First-principles data

Formula, Space group, Case, Functional, Remark, Result
Pt2Al3, P-3m1, "Si replacing Al (Si_{Al}) (6-fold site), 1 out of 18", PBE, -, electronic density of states near the Fermi level (within about 0.4 eV) 0.191 states/eV per atom
NbWS4, P-6m2, "neutral Nb-on-W antisite, 24-atom cell", vdW-DF-C09, doubtful, electronic density of states near the Fermi level (within about 0.4 eV) 0.473 states/eV per atom
SiGe, Iba2, -, rVV10, -, electronic density of states near the Fermi level (within about 0.4 eV) 0.146 states/eV per atom
Co2Ag, P-3m1, -, PBE, -, electronic density of states near the Fermi level (within about 0.4 eV) 0.877 states/eV per atom; DOS spin polarization near EF -64.56 %; maximum local spin moment 1.745 μ_B